{"compound": "CoPtGeSi", "space_group": "Pmc21", "method": "PBEsol+DMFT", "largest screened d-shell local moment in the paramagnetic phase [μ_B]": 0.098, "max. d-shell μ_inst [μ_B]": 1.334, "QP mass enhancement": 1.180}
{"compound": "InGa3AsBi3", "space_group": "Amm2, no. 38", "system": "on the lattice of InAl3AsBi3", "method": "r2SCAN meta-GGA", "average nearest-neighbor distance [angstrom]": 2.633, "average of the 4 shortest interatomic distances from the Ga site [angstrom]": 2.703}
{"compound": "AuCu2Ag", "space_group": "Pmmm", "method": "HSE06 hybrid DFT", "remark": "doubtful: the k-mesh, or the interpolation on it, may be too coarse", "density of states within about 0.2 eV of the Fermi energy [states/eV per atom]": 0.241, "average band velocity magnitude at EF [10⁵ m/s]": 11.56}
{"compound": "Ni2PbO4", "space_group": "Fd-3m", "method": "r2SCAN meta-GGA", "lattice parameter a [angstrom]": 8.678, "calculated density [g/cm³]": 7.899, "average nearest-neighbor distance [angstrom]": 2.055}
{"compound": "Bi4O4TeS", "space_group": "Cmmm", "method": "DFT-LDA", "ΔEf [eV atom⁻¹]": -1.17}
{"compound": "WC-type molybdenum phosphide", "system": "+2.4% uniaxial strain along [1-100], other dimensions held", "method": "rVV10", "frequency of the lowest Γ-point optical mode (negative values denote imaginary frequencies) [1/cm]": 362.7}
{"compound": "K2YBiTe4", "space_group": "P2/m", "method": "PET-OMat-S (machine-learned potential)", "ΔEf [eV atom⁻¹]": -1.02}
{"compound": "PdCoNb4Ti6", "space_group": "I4/mmm, no. 139", "system": "+1.5% biaxial strain in the (110) plane", "method": "HSE06 hybrid DFT", "V/N [Å3/atom]": 16.3}